Computed values

[r2SCAN molecular dynamics] chlorinated monoclinic HfO2(-111), with 2.3 terminal Cl and 6.9 bridging Cl per nm², recoil ejection of HfCl from the surface, kick along the outward normal to the group HfCl as a whole, which has 5 Hf-O and 1 Hf-Cl bonds to the surface and whose Hf lies 2.30 Å below the highest atom, 1.31 nm² cell at 0 K, one trajectory after a recoil of 22.82 eV, the departing fragment being the kicked atoms with any ligands that hung on them, less any that have broken away: restoring (binding) force on the ejecting fragment at 13.02 fs = 4.45 eV/Å, restoring (binding) force on the ejecting fragment at 23.43 fs = 5.60 eV/Å, restoring (binding) force on the ejecting fragment at 36.77 fs = 6.52 eV/Å, restoring (binding) force on the ejecting fragment at 51.66 fs = 7.25 eV/Å, restoring (binding) force on the ejecting fragment at 67.17 fs = 7.01 eV/Å, restoring (binding) force on the ejecting fragment at 85.72 fs = 5.48 eV/Å